DFT results

GGA-PBEsol run on tetragonal PtPdSb4 [No. 123] finished: atomic volume = 23.3 Å^3/atom
rev-vdW-DF2 run on tetragonal NaHSe [No. 99] (remark: doubtful) finished: hole effective mass (harmonic mean over directions) = 1.208 mₑ
HSE run on tetragonal Fe2ZnAl [No. 139], spins ferromagnetic finished: average DOS within approximately ±0.4 eV of the Fermi level = 0.334 states/eV per atom, spin polarization P close to the Fermi level = -25.40 %, largest on-site spin moment = 2.960 Bohr magnetons
GLLB-SC run on MgGeAs2 [I-42d], +1.2% biaxial strain in the (100) plane finished: calculated E_g^dir = 1.559 eV
rVV10 run on monoclinic C6H6BrN [No. 11], at 6 GPa (remark: doubtful) finished: hole effective mass (harmonic mean over directions) = 2.258 mₑ
HSE run on hexagonal GeTe2 [No. 186] finished: average DOS within approximately ±0.2 eV of the Fermi level = 0.430 states/eV per atom
PET-OMat-S (machine-learned potential) run on Hf3ZrFe4 [P4/mmm], +2.25% shear strain between [110] and [001] finished: strain energy per atom = 1.527 meV per atom, shear stress τ = 1.394 GPa
PET-OMat-S (machine-learned potential) run on orthorhombic Sb2S2Se [No. 71] finished: ΔH_f = -0.19 eV atom⁻¹
GGA-PBEsol run on tetragonal Zr5TaGe4 [No. 83], -1% biaxial strain in the (001) plane finished: strain energy per atom = 3.272 meV per atom, mean biaxial stress (tension positive) = -2.761 GPa
GGA-PBEsol run on Sn3CoNi12 [P4/mmm] finished: net magnetization = 0.29 μB/atom
HSE run on tetragonal Mg2Hg3S5 [No. 119] finished: ΔH_f = -0.74 eV atom⁻¹
DFT-LDA run on trigonal Mn6CN2 [No. 162] (remark: doubtful: it relaxed to a cell whose proportions differ from the given one's by over 8%) finished: wavenumber of the lowest-lying optical phonon at the Brillouin zone centre (negative if imaginary) = 139.3 cm^-1
r²SCAN run on Mo2IrO6 [P-3m1], at 10 GPa (remark: not the ground state) finished: atomic volume = 9.6 Å^3/atom
r²SCAN run on monoclinic Ta2VWC3 [No. 8] finished: average of the 4 shortest interatomic distances from the W site = 2.126 Å
GGA-PBEsol run on orthorhombic NiCuPTe2 [No. 36] finished: average DOS within approximately ±0.2 eV of the Fermi level = 0.468 states/eV per atom
optPBE-vdW run on CsPbSb [P63mc] finished: bulk modulus = 18 GPa